First-principles data

Crystal; Space group; System; Theory; Remark; Theoretical tensile strength, taken at the first true-stress peak [GPa]; Engineering tensile strain at peak stress [%]; Ideal tensile strength change (σ_alloy − σ_host)/σ_host [%]
Cu; Fm-3m; ordered alloy with La on 1 of 16 Cu sites, neutral Cu15La cell of symmetry Im-3m, in tension along [110], other stresses relaxed; PBEsol; "not checked against measurements; earlier instabilities weren't tested"; 1.81; 5.0; -68.2